DFT results

## Sn3SiO8 (R-3), +2% uniaxial strain along [11-20]
mBJ results
computed smallest direct gap: 2.595 eV